compound & space group & case & functional & remark & result \\
\hline
WTi3C4 & R-3m & - & PET-OMAD-S (machine-learned potential) & - & cell volume per atom 9.9 Å3/atom \\
ZrNbN2 & P4/mmm & -3.6% biaxial strain in the (110) plane, other dimensions held & SevenNet-l3i5 (machine-learned potential) & without LO-TO splitting & highest-frequency Γ mode without LO–TO splitting 587 cm^-1 \\